{"compound": "bare (001)-oriented C54 TiSi2 compared to amorphous SiO2 having 4.1 OH sites per square nanometer", "system": "initial uptake of MoCl5 after the inhibitor (dimethylamino)trimethylsilane (100 Pa; a layer with a one-molecule gap in each cell wherever it stays), precursor at 10 Pa", "method": "transition-state theory on rev-vdW-DF2//r²SCAN+rVV10 (no better than guessing on published processes)", "remark": "this method missed its lab check on sticking probabilities; first steps on ideal surfaces, not a film's selectivity; one patch of a glass that a learned potential made; the slab has a lower form; this approach missed its lab check on selectivity", "log10 of the uptake rate on TiSi2(001) over that on SiO2 (250 °C)": 8.4}